Si–H bond oxidation by peracetic acid (PAA) in water for the Si(GeH3)2F-H cluster model of SiGe, with 3 extra water molecules treated explicitly, 1 mol L⁻¹ etchant, oxidation via a multistep mechanism | ωB97M-V/C-PCM//B3LYP-D4 (remark: this method missed its lab check; the change with temperature is unreliable) | log10 of the Eyring rate per bond in s⁻¹ (80 °C, 1 mol/L of etchant) -3.0
amorphous InGaZnO4, O atom (bonded to 4 Zn; 2.56 Å from the defect) at an O vacancy (charge +2; the missing O was bonded to 1 In, 1 Ga and 2 Zn; nearest metals Zn at 1.9 Å, Ga at 2.1 Å, Zn at 2.5 Å, In at 3.0 Å and Ga at 3.1 Å) | LAK on r2SCAN geometries (remark: such values missed their lab check; a learned potential made the glass; the sign means little, as η is near 1) | quadrupole coupling C_Q of ¹⁷O 2.02 MHz